DFT results

crystal & symmetry & functional & formation energy by the RPA [eV per atom] & cohesive energy by the RPA [eV per atom] \\
\hline
LiRuGe & #63 & the RPA on formation and cohesion (on PBEsol's orbitals) & -0.29 & 4.17 \\